Crystal	Symmetry	Case	Theory	Remark	Result
ZrNi3Zn2	P-3m1	(10-10) surface, 7.2 Å film	r2SCAN	-	electron work function 3.45 eV
CdLiKO2	C2/m	-	PBEsol	doubtful	reciprocal of the direction-averaged inverse hole effective mass 2.346 m_e
ZrScSi	P-62m	neutral antisite Zr on the Si sublattice (next to 6 Sc and 3 Zr), 27-atom supercell	r2SCAN	-	average DOS within approximately ±0.4 eV of the Fermi level 0.882 states/eV per atom
AgAl	P4/mmm	(100) surface, 7.1 Å film	HSE06	doubtful: it includes the strain energy of another functional's geometry	surface energy σ 0.91 J m-2